compound	symmetry	functional	ħω at interband Im ε = 1 (best-conducting or mean polarization) [eV]	lowest plasmon energy (best-conducting or mean polarization) [eV]
F6 Hg3 Sb1	#164	r2SCAN+rVV10, for the best-conducting or the mean polarisation	1.40	1.27
Hf2 N3 Pb1	#166	r2SCAN+rVV10, for the best-conducting or the mean polarisation	0.46	15.37
TaBr2F2	Cmmm	r2SCAN, for the best-conducting or the mean polarisation	4.16	1.99
Ba1 Cu2 K1 P2	#164	r2SCAN+rVV10, for the best-conducting or the mean polarisation	0.47	11.98